[HSE06 under pressure (with r²SCAN's cells and pressures)] cubic antiperovskite Rb3OBr: HSE06 minimum direct gap deformation potential dE_g^dir/d ln V = -1.13 eV
[HSE06 under pressure (with r²SCAN+rVV10's cells and pressures)] MgSnAsP [I212121, no. 24]: HSE06 minimum direct gap deformation potential dE_g^dir/d ln V = -5.35 eV
[HSE06 under pressure (with PBEsol's cells and pressures)] CsNa2Pb2Cl7 [I4/mmm, no. 139]: HSE06 minimum direct gap deformation potential dE_g^dir/d ln V = 2.54 eV
[HSE06 under pressure (with r²SCAN+rVV10's cells and pressures)] orthorhombic distrontium silicide [Pnma, no. 62]: HSE06 minimum direct gap deformation potential dE_g^dir/d ln V = 1.46 eV
[HSE06 under pressure (with r²SCAN+rVV10's cells and pressures)] Y6RuI10 [P-1, no. 2]: HSE06 minimum direct gap deformation potential dE_g^dir/d ln V = 1.28 eV
[HSE06 under pressure (with r²SCAN's cells and pressures)] zincospiroffite (Zn2Te3O8): HSE06 minimum direct gap deformation potential dE_g^dir/d ln V = 0.02 eV
[HSE06 under pressure (with r²SCAN+rVV10's cells and pressures)] Sr4SiI4 [C2/m, no. 12]: HSE06 minimum direct gap deformation potential dE_g^dir/d ln V = 2.87 eV
[HSE06 under pressure (with r²SCAN's cells and pressures)] Cs2NSe6 [P-1, no. 2]: HSE06 minimum direct gap deformation potential dE_g^dir/d ln V = 0.38 eV
[HSE06 under pressure (with r²SCAN+rVV10's cells and pressures)] Rb2NaLiTe2 [Pccm, no. 49]: HSE06 minimum direct gap deformation potential dE_g^dir/d ln V = -3.59 eV